Computed values

According to HSE06, P_i migration in silicon carbide (F-43m) (3C, singly positive, unpaired electrons: 2) (remark: If the spin changes on the way, to 0 unpaired electrons, the barrier in HSE06 could be as low as 2.20 eV) has a ΔEm for 3D migration of 2.33 eV. According to r²SCAN+rVV10, a (0 1 1)-oriented Ba2SiSe4 surface (P2_1/m) (terminated by Ba over 2 Se) has a mean in-plane tensile surface stress of 0.3 N/m. According to r2SCAN, a (0 1 0)-oriented Eu2Co(SO4)2(TeO3)2 surface (P-1) (terminated by 2 O over O) has a site-projected magnetic moment of the outermost Eu atoms of 6.35 μ_B. At the HSE06 level, the Ge_Ga–N_O center in beta-gallium oxide (remark: Ge_Ga–N_O(+5) is lower with its parts further apart; Ge_Ga–N_O(+5) may not be converged) shows a μ_spin(q = +5) of 1 μ_B. According to HSE06, a (0 1 0)-oriented FeP3O11 surface (C2/c) (terminated by O (out of PO3) over 2 O, 2 O (out of PO3), 2 P, half a plane of O, 2 O, PO (out of PO3), 2 O, 2 Fe, 2 O, 2 O, PO2 (out of PO3) and 2 P, from the bulk band edges) has an E_vac − E_CBM of 7.02 eV. At the r2SCAN level, a (1 1 1)-oriented lithium oxide surface (Fm-3m) (terminated by Li over O, from the bulk band edges) shows an ionization potential of 4.12 eV. According to RPA+ on HSE06's orbitals, Ru_i migration in zirconia (monoclinic, singly positive, unpaired electrons: 1) (remark: this method missed its lab check) has an activation energy for migration in the (1 0 0) plane of 3.11 eV. According to r²SCAN+rVV10 with HSE06 band edges, the Zn_In defect in AgMg2InSe4 (Cm) (remark: further charges may be stable) has a number of unpaired spins in charge state 0 of 1 and a number of unpaired spins in charge state -1 of 0.00. According to r2SCAN, the (101) surface of Pd5AgP (P4/mmm) (ending in half a plane of Pd over Pd and Pd) has a vertical relaxation of surface palladium (negative towards the centre of the slab) of -0.16 Å. At the r2SCAN level, a (2 3 0)-oriented wurtzite-stannite Cu2HgSiSe4 surface (terminated by half a plane of Cu4Hg2Si2Se6 over Se) shows a mean in-plane tensile surface stress of 0.0 N/m. At the r²SCAN+rVV10 level, Sr2PtCu (R3m) shows an exfoliation energy of 41.5 meV Å⁻², an exfoliation energy of 169 meV per atom, a monolayer DOS at EF of 0.54 per eV per atom, a monolayer work function of 2.87 eV and a single-layer total magnetization of 0.39 μB per formula unit. According to HSE06, interstitial H in BaSO4 (Pnma) has an E(1−/1+) - E_VBM of 4.34 eV and an E_CBM - E(1−/1+) of 3.77 eV. At the r²SCAN with HSE06 band edges level, Al on Si's site in LiAlSi2O6 (C2/c) (in the growth that favours it most) shows a defect formation energy ΔHD,q (q = +2, EF = EV) of 2.70 eV, a defect formation energy ΔHD,q (q = +1, EF = EV) of 2.26 eV, a defect formation energy ΔHD,q (q = 0, EF = EV) of 2.31 eV and a defect formation energy ΔHD,q (q = -1, EF = EV) of 3.82 eV. At the r2SCAN level, the (101) surface of Cu2InO4 (I41/a) (ending in O over InO, from the bulk band edges) shows an ionization potential of 5.72 eV. At the r²SCAN+rVV10 with HSE06 band edges level, terbium replacing copper in stannite Cu$_2$ZnSiTe$_4$ (#121) (remark: further charges may be stable; 4f levels left out) shows an E(1+/2+) - E_VBM of 0.46 eV, an E_CBM - E(1+/2+) of 0.57 eV, an E(0/1+) - E_VBM of 0.56 eV and an E_CBM - E(0/1+) of 0.47 eV. According to r²SCAN+rVV10, a (1 0 0)-oriented Ga2AlAsTe3 surface (Cm) (terminated by half a plane of Te over Ga and, on the other side, terminated by half a plane of Te over GaAl) has a mean specific surface energy of 0.60 J/m² and a directionally averaged mean tensile surface stress f of 0.7 N/m.